Crystal	Symmetry	Functional	Remark	Enthalpy of formation [eV/atom]
ZnBaP	C2/m, #12	r2SCAN	-	-0.9
SrSiV2O8	P-3, #147	optB86b-vdW	doubtful: it includes the strain energy of another functional's geometry	-2.8
PtNbS2Se2	Pm, #6	PBEsol	doubtful: it includes the strain energy of another functional's geometry	-0.6
Ni3K2Se4	Fddd, #70	HSE06	doubtful: it includes the strain energy of another functional's geometry	-0.9
Pt2SnBi	P-6m2	r²SCAN+SOC	-	-0.3
ordered In0.5Al0.5S	Pnma, #62	LAK	doubtful: it includes the strain energy of another functional's geometry	-1.0
ZnRh3La2	P6_3/mmc, #194	HSE06	doubtful: it includes the strain energy of another functional's geometry	-0.8
AlFrGe	P4/nmm, #129	r2SCAN	-	-0.2
CaCsAt3	Cmcm, #63	LAK	doubtful: it includes the strain energy of another functional's geometry	-1.8
Pb3S2Se	Immm, #71	LDA	doubtful: it includes the strain energy of another functional's geometry	-0.6
GaAl3Ba6Ge2Si2	P1, #1	MACE-MPA-0 (machine-learned potential)	-	-0.4
La7Sr	Immm, #71	HSE06	doubtful: it includes the strain energy of another functional's geometry	0.0
WReS3Se	Cm	r2SCAN	doubtful: it includes the strain energy of another functional's geometry	-0.6
Pb2Ga3Zn6Sr3Ge	Fmm2, #42	r2SCAN	-	-0.4
SnZn5Sc6	Cmmm, #65	mBEEF	doubtful: it includes the strain energy of another functional's geometry	-0.5
ordered Bi2S2.5Se0.5	C2/m, #12	SCAN	doubtful: it includes the strain energy of another functional's geometry	-0.3
Zn2Au2MgSr	P-3m1, #164	PET-OMAD-S (machine-learned potential)	-	-0.5
HgAsP	R3m, #160	r2SCAN	-	0.0
Sc8As4S3	C2/m	PBEsol	-	-1.6
Cu3AgRhNi	I4/mmm, #139	SevenNet-0 (machine-learned potential)	-	0.1
Ti3SiO8	P3m1, #156	LDA	doubtful: it includes the strain energy of another functional's geometry	-3.2
Ga2Ca3O6	I4/mmm, #139	PBEsol	-	-2.5
K3HSe2O8	C2/m, #12	r2SCAN	-	-1.4
ZrTi2NiSi4	Pm	PET-OMat-S (machine-learned potential)	-	-0.6